DFT results

Crystal; Space group; Functional; Result
NaHf4S7; R3m; r2SCAN+rVV10; "plasma frequency along the b axis 4.12 eV; plasma energy along the c direction 0.38 eV; ωp (maximum over directions) 4.12 eV"
KTaTe3; Pnma, no. 62; r2SCAN; "plasma frequency along the b axis 0.48 eV; plasma energy along the c direction 0.17 eV"